Calculated properties

a Zn₅S₄Te(100) slab [I-4, tetragonal] (8.7-Å-thick slab) was studied in r2SCAN, where its E_surf equals 0.93 J/m². Zn on the Ga site (Zn_Ga) in NiGaF₆ [R-3, rhombohedral] (site fraction 1/4) was studied in vdW-DF2 (remark: doubtful: it includes the strain energy of another functional's geometry), where its energy of substitution equals 2.05 eV. a TiPt₃(100) slab [I4/mmm, tetragonal] (5.8-Å-thick slab) was studied in HSE06, where its density of states within about 0.2 eV of the Fermi energy equals 0.628 states/eV per atom. Within HISS+SOC, an AgIn₂AsSe₂(100) slab [I-4m2, tetragonal] (4.3-Å-thick slab) is found to have a computed band gap Eg of 1.40 eV.